Computed values

GaAlPAs (P3m1), (11-20)-oriented surface, 5.9 Å film by DFT-HSE06 => electron affinity χ 4.37 eV
Mg2CdN2 (I4/mmm), (110) surface, 4.4 Å film by DFT-r2SCAN => electron affinity χ 3.45 eV
Rb4GaI5 (I4), (100)-oriented surface, 11.2 Å film by WC => electron affinity χ 1.52 eV
CaScCuSe3 (P21/m), (001)-oriented surface, 16.9 Å film by DFT-r2SCAN => electron affinity χ 4.36 eV
KTlCu2Cl4 (I222), (100) surface, 11.0 Å film by N12 => electron affinity χ 3.17 eV
AgZn2BO4 (I-42m), (100)-oriented surface, 11.8 Å film by HSE03 => electron affinity χ 5.33 eV
Ba2Zn2PAsO (Cm), (010)-oriented surface, 6.1 Å film by DFT-PBEsol => electron affinity χ 3.05 eV
K2CdGeO4 (I-4), (100)-oriented surface, 14.7 Å film by DFT-r2SCAN => electron affinity χ 3.22 eV
HgZnO2 (R-3m), (11-20)-oriented surface, 4.8 Å film by DFT-HSE06 => electron affinity χ 3.58 eV
Ge2Sb2Se5 (P-3m1), 2D form, 1 layer by DFT (LDA) => electron affinity χ 4.78 eV
MgCd2ZnSe4 (P3m1), (11-20)-oriented surface, 10.5 Å film by DFT-HSE06 => electron affinity χ 3.78 eV
Li3CuCl4 (R3m), (11-20)-oriented surface, 7.6 Å film by DFT-r2SCAN => electron affinity χ 2.15 eV